Simulation summary

HSE06 run on 3C-carborundum, iron incorporated on the silicon sublattice, net magnetization 4 μB (q = 0), 5 μB (q = -1) (remark: such barriers missed their lab check, and real ones can be far lower) finished: classical electron capture barrier at charge 0 from the configuration coordinate diagram = 0.72 eV, Marcus-theory energy barrier to electron capture, initial charge 0 = 0.84 eV, Marcus hole-capture barrier, q = -1 = 0.41 eV
DD-r2SCAN run on β-gallium sesquioxide (C2/m), zirconium–vacancy defect pair (Zr_Ga–V_Ga), at Ga sites with 4 O neighbors (average 1.84 Å) and 4 O neighbors (average 1.84 Å), spin moment 1 μB in the +1 charge state and 2 μB in the 0 charge state, with the +1 charge state in a metastable structure (remark: it has rearranged away from the named sites; one charge is never the lowest (negative U); may be a broken-symmetry spin state; its two charges lie on unlike sites; from an extrapolated curve; such barriers missed their lab check, and real ones can be far lower) finished: classical electron capture barrier at charge +1 from the configuration coordinate diagram = 1.23 eV, Marcus-theory energy barrier to electron capture, initial charge +1 = 1.75 eV
r2SCAN run on wurtzite GaN (P63mc), Mg on Ga's site next to a vacancy of Ga, net spin 2 μB at charge -2 and 1 μB at charge -3 (remark: the pair isn't bound at some charges; from an extrapolated curve; such barriers missed their lab check, and real ones can be far lower) finished: classical electron capture barrier at charge -2 from the configuration coordinate diagram = 0.02 eV, classical barrier for hole capture at charge state -3 (configuration-coordinate diagram) = 2.03 eV
DD-r2SCAN run on elemental silicon, nitrogen–oxygen defect pair (N_i–O_i), net magnetization 0 μB (q = +1), 1 μB (q = 0) (remark: one charge is never the lowest (negative U); one vibration describes it poorly; the carrier changes its orbital on the way; from an extrapolated curve; such barriers missed their lab check, and real ones can be far lower) finished: classical electron capture barrier at charge +1 from the configuration coordinate diagram = 0.12 eV, Marcus-theory energy barrier to electron capture, initial charge +1 = 0.07 eV, Marcus hole-capture barrier, q = 0 = 0.08 eV
HSE06 run on quartz (silicon(IV) oxide) (P3_221), aluminum–germanium defect pair (Al_Si–Ge_Si), net magnetization 1 μB (q = 0), 0 μB (q = -1) (remark: from an extrapolated curve; such barriers missed their lab check, and real ones can be far lower) finished: classical barrier for hole capture at charge state -1 (configuration-coordinate diagram) = 0.16 eV
HISS run on monoclinic hafnium(IV) oxide, carbon–lanthanum defect pair (C_O–La_Hf), O site with Hf coordination number 3 and average bond distance 2.08 Å, supercell moment 1 μB for charge +2, 2 μB for charge +1, metastable atomic arrangement for charge +2 (remark: it has rearranged away from the named sites; one charge is never the lowest (negative U); the host also self-traps holes; from an extrapolated curve; such barriers missed their lab check, and real ones can be far lower) finished: classical barrier for hole capture at charge state +1 (configuration-coordinate diagram) = 0.44 eV
r2SCAN run on beta-trisilicon tetranitride, oxygen–vacancy defect pair (O_N–V_N), at N sites with 3 Si neighbors (average 1.73 Å) and 3 Si neighbors (average 1.74 Å), spin moment 0 μB in the +2 charge state and 1 μB in the +1 charge state, with the +1 charge state in a metastable structure (remark: one charge is never the lowest (negative U); the pair isn't bound at some charges; from an extrapolated curve; such barriers missed their lab check, and real ones can be far lower) finished: classical electron capture barrier at charge +2 from the configuration coordinate diagram = 1.06 eV
DD-r2SCAN run on hexagonal La2O3 (P-3m1), C on La's site, net spin 2 μB at charge -3 and 1 μB at charge -4 (remark: the same atoms are lower as another defect; from an extrapolated curve; such barriers missed their lab check, and real ones can be far lower) finished: classical electron capture barrier at charge -3 from the configuration coordinate diagram = 0.01 eV
HISS run on bixbyite diindium trioxide, carbon–hydrogen defect pair (C_O–H_i), net magnetization 1 μB (q = 0), 0 μB (q = -1) (remark: one charge is never the lowest (negative U); the carrier changes its orbital on the way; such barriers missed their lab check, and real ones can be far lower) finished: classical electron capture barrier at charge 0 from the configuration coordinate diagram = 0.07 eV, Marcus-theory energy barrier to electron capture, initial charge 0 = 0.03 eV
HISS run on aluminium nitride, technetium incorporated on the aluminum sublattice, spin magnetic moments of 4 and 5 μB in charge states 0 and -1, respectively, metastable in charge state 0 (remark: from an extrapolated curve; such barriers missed their lab check, and real ones can be far lower) finished: classical barrier for hole capture at charge state -1 (configuration-coordinate diagram) = 2.33 eV
HSE06 run on alpha-aluminum(III) oxide (R-3c), nitrogen in an interstitial position, spin magnetic moments of 1 and 0 μB in charge states 0 and -1, respectively, metastable in charge state -1 (remark: such barriers missed their lab check, and real ones can be far lower) finished: classical electron capture barrier at charge 0 from the configuration coordinate diagram = 1.11 eV, Marcus-theory energy barrier to electron capture, initial charge 0 = 1.01 eV, classical barrier for hole capture at charge state -1 (configuration-coordinate diagram) = 0.96 eV, Marcus hole-capture barrier, q = -1 = 0.83 eV
r2SCAN run on magnesium monoxide, gold incorporated on the magnesium sublattice, net magnetization 2 μB (q = +1), 1 μB (q = 0) (remark: the spin is unsure; the carrier changes its orbital on the way; from an extrapolated curve; such barriers missed their lab check, and real ones can be far lower) finished: classical electron capture barrier at charge +1 from the configuration coordinate diagram = 1.41 eV